Computed values

formula	space group	case	theory	remark	result	measured
cotunnite (lead chloride)	-	antimony replacing lead, 25% Sb doping	SCAN	doubtful	total spin magnetic moment of the cell 0.200 μ_B; maximum atom-resolved spin moment 0.074 μ_B	-
Cd2PI	P3m1	(11-20) surface, 10.9 Å film	PBEsol	-	surface energy 0.26 J m⁻²	-
HfZr₄C₂N₃	C2/m	-	PBE	-	D(E) averaged from about 0.4 eV below to about 0.4 eV above EF 0.261 states/eV per atom	-
CrOCl (chromium(III) oxychloride)	Pmmn	isolated sheet, 1L nanosheet	rev-vdW-DF2	-	cleavage energy Ecl 0.22 J m⁻²	-
ordered Cd₀.₂₅Mg₀.₂₅Zn₀.₅O	Amm2	-	MACE-MPA-0 (machine-learned potential)	-	average volume per atom 14.1 Å3/atom	-
rocksalt aluminum nitride	-	-	HSE06@PBE	-	computed band-gap energy 5.98 eV	AlN (P63mc): band gap = 6.02 eV
CsTlClI	P4mm	-	PBE	-	C33 13.90 GPa; C44 1.36 GPa	-
K3As	P63/mmc	Ge substituting for As, 1 in 6	LDA	doubtful: the moment doesn't fit the electron count, so bands are partly filled on this k-mesh	computed highest occupied to lowest unoccupied eigenvalue gap 0.000 eV	-